{"compound": "PdSnTe₂", "space_group": "R-3m", "method": "WC", "heat of formation [eV atom⁻¹]": -0.25}
{"compound": "Mn4Rh4Bi3Sb", "space_group": "P-43m", "method": "mBEEF", "remark": "doubtful: it includes the strain energy of another functional's geometry", "heat of formation [eV atom⁻¹]": -0.31}
{"compound": "Ge2SeS", "space_group": "Cm", "method": "LDA", "remark": "doubtful: it includes the strain energy of another functional's geometry", "heat of formation [eV atom⁻¹]": -0.28}
{"compound": "MgZn₂Ge₃As₆", "space_group": "C2", "method": "r2SCAN", "heat of formation [eV atom⁻¹]": -0.23}
{"compound": "FrYTe₂", "space_group": "P6₃/mmc", "method": "r2SCAN", "heat of formation [eV atom⁻¹]": -1.64}
{"compound": "Cs₃Ag₃As₂", "space_group": "R-3m", "method": "PBEsol", "heat of formation [eV atom⁻¹]": -0.34}
{"compound": "Zr8AlGa", "space_group": "P4/m", "method": "r2SCAN", "heat of formation [eV atom⁻¹]": -0.20}
{"compound": "Ta2WAl9", "space_group": "Fmmm", "method": "PBEsol", "heat of formation [eV atom⁻¹]": -0.25}
{"compound": "LuSH", "space_group": "P6₃/mmc", "method": "PET-OMat-S (machine-learned potential)", "heat of formation [eV atom⁻¹]": -1.49}
{"compound": "RbAlF4", "space_group": "P4/mmm", "method": "RPA@r2SCAN", "heat of formation [eV atom⁻¹]": -3.63}
{"compound": "Zn₃Be₃Se₅Te", "space_group": "P3m1", "method": "r2SCAN+SOC", "heat of formation [eV atom⁻¹]": -0.78}
{"compound": "Na₂WO₂F₄", "space_group": "C2/m", "method": "r2SCAN", "heat of formation [eV atom⁻¹]": -2.64}
{"compound": "LiCd₂AlO₄", "space_group": "I-42m", "method": "PBEsol", "heat of formation [eV atom⁻¹]": -1.84}
{"compound": "Co₄SbAs₃S₄", "space_group": "P1", "method": "r2SCAN", "heat of formation [eV atom⁻¹]": -0.45}
{"compound": "K₃NaAg₂Te₃", "space_group": "Amm2", "method": "PBEsol", "heat of formation [eV atom⁻¹]": -0.68}
{"compound": "InGa₂Sb₃", "space_group": "P6₃mc", "method": "PET-OMAD-S (machine-learned potential)", "heat of formation [eV atom⁻¹]": -0.09}
{"compound": "Cu₂ZrP₂", "space_group": "P-3m1", "method": "LAK", "heat of formation [eV atom⁻¹]": -0.74}
{"compound": "Mo₂RuNi", "space_group": "I4/mmm", "method": "HSE06", "heat of formation [eV atom⁻¹]": 0.04}
{"compound": "Y₆InBiC₂", "space_group": "Fm-3m", "method": "PBEsol", "heat of formation [eV atom⁻¹]": -0.65}
{"compound": "ordered AlPSe₀.₅S₂.₅", "space_group": "Cm", "method": "PET-OMAD-S+D3(BJ) (machine-learned potential)", "heat of formation [eV atom⁻¹]": -0.56}
{"compound": "NbGe2", "space_group": "I4/mmm", "method": "PET-OMAD-S (machine-learned potential)", "heat of formation [eV atom⁻¹]": -0.36, "expt.": "NbGe2 (hexagonal, P6222): formation enthalpy = -87.1 kJ/mol, or -0.301 eV/atom (298 K, derived from disproportionation temperature and thermodynamic data)"}
{"compound": "K2HgF5", "space_group": "P4/mmm", "method": "PBEsol", "heat of formation [eV atom⁻¹]": -1.93}
{"compound": "CuMgPtSb", "space_group": "F-43m", "method": "r2SCAN", "heat of formation [eV atom⁻¹]": -0.27}
{"compound": "BaGaGeF", "space_group": "P4/nmm", "method": "SevenNet-0 (machine-learned potential)", "heat of formation [eV atom⁻¹]": -1.70}